Simulation summary

Crystal; Case; Functional; Remark; Result
α-cristobalite SiO₂(101) surface with 4.9 single silanols/nm²; "etch step (*O)2SiF2 + CH3F(g) → (*O)SiF3 + *OCH3 (CH3F breaking the Si-O back bond; once the site has reacted with 1 HF), 1.63 nm² cell"; transition-state theory on rev-vdW-DF2//r²SCAN+rVV10; r2SCAN+rVV10 missed its lab check on barriers; "log10 of the forward rate per vacant site (s⁻¹) from the gas at a reactant partial pressure of 1 Torr and 25 °C -32.7; log10 of the forward rate per vacant site (s⁻¹) from the gas at a reactant partial pressure of 1 Torr and 250 °C -17.9; log10 of the forward rate per vacant site (s⁻¹) from the gas at a reactant partial pressure of 1 Torr and 600 °C -9.7; log10 of the rate constant in s⁻¹ for reaction from the adsorbed state at 25 °C -29.3; log10 of the rate constant in s⁻¹ for reaction from the adsorbed state at 250 °C -11.9; log10 of the rate constant in s⁻¹ for reaction from the adsorbed state at 600 °C -2.5"
Si(100)-2×1 with both atoms of every dimer capped by a single H; "reaction Si-H* + Si2Cl6 → Si-Si(SiCl3)Cl2* + HCl (ligand exchange on a hydrogen-ended surface; SiCl3 = trichlorosilyl), 1.18 nm² cell"; transition-state theory on ωB97M-V//r²SCAN+rVV10 with a CCSD(T) cluster correction; not checked against measurements; "log10 of the rate in s⁻¹ per unoccupied site for gas-phase reactant at 1 Torr crossing the barrier at 100 °C -19.8; log10 of the rate in s⁻¹ per unoccupied site for gas-phase reactant at 1 Torr crossing the barrier at 200 °C -15.5; log10 of the rate in s⁻¹ per unoccupied site for gas-phase reactant at 1 Torr crossing the barrier at 300 °C -12.6; log10 of the rate in s⁻¹ per unoccupied site for gas-phase reactant at 1 Torr crossing the barrier at 400 °C -10.5; log10 of the rate constant in s⁻¹ from the adsorbed state at 100 °C -15.0; log10 of the rate constant in s⁻¹ from the adsorbed state at 200 °C -9.0"
uncovered Si₀.₅Ge₀.₅(001) growth surface with 2×1 surface symmetry; reaction SiH4(g) → SiH3* + H* (dissociative adsorption) at the two atoms of one dimer (bare Si and bare Si), 2.46 nm² cell; transition-state theory on rev-vdW-DF2//r²SCAN+rVV10; "r2SCAN+rVV10 missed its lab check on barriers; one random arrangement of the alloy"; "log10 of the rate in s⁻¹ per unoccupied site for gas-phase reactant at 1 Torr crossing the barrier at 400 °C 2.1; log10 of the rate in s⁻¹ per unoccupied site for gas-phase reactant at 1 Torr crossing the barrier at 600 °C 2.3; log10 of the rate in s⁻¹ per unoccupied site for gas-phase reactant at 1 Torr crossing the barrier at 800 °C 2.5; log10 of the rate in s⁻¹ per unoccupied site for gas-phase reactant at 1 Torr crossing the barrier at 1000 °C 2.6; log10 of the rate constant in s⁻¹ from the adsorbed state at 400 °C 8.8; log10 of the rate constant in s⁻¹ from the adsorbed state at 600 °C 9.6"
otherwise H-saturated Ge(110); reaction SiH2Cl2(g) → SiHCl2* + H* (dissociative adsorption) at two bonded surface atoms (bare Ge and bare Ge), 1.36 nm² cell; transition-state theory on rev-vdW-DF2//r²SCAN+rVV10; r2SCAN+rVV10 missed its lab check on barriers; "log10 of the rate in s⁻¹ per unoccupied site for gas-phase reactant at 1 Torr crossing the barrier at 300 °C -4.1; log10 of the rate in s⁻¹ per unoccupied site for gas-phase reactant at 1 Torr crossing the barrier at 400 °C -3.4; log10 of the rate in s⁻¹ per unoccupied site for gas-phase reactant at 1 Torr crossing the barrier at 500 °C -2.8; log10 of the rate constant in s⁻¹ from the adsorbed state at 300 °C 4.0; log10 of the rate constant in s⁻¹ from the adsorbed state at 400 °C 5.1; log10 of the rate constant in s⁻¹ from the adsorbed state at 500 °C 6.0"